r2SCAN ΔSCF on r2SCAN+rVV10 geometries gives a C atom (in a molecule with no bond to the surface; bonded to 3 H and C; one of 8 alike) of intact adsorbed Hf(NEt2)4 on hydroxylated α-Al₂O₃(0001) surface with 15.3 bridging OH groups per nm² (surface coverage 0.73 nm⁻²) (remark: its lab check passed, but had no case like this) a C 1s binding energy (referenced to the vacuum level of the adsorbate-free surface, calibrated to one measured line) of 289.20 eV.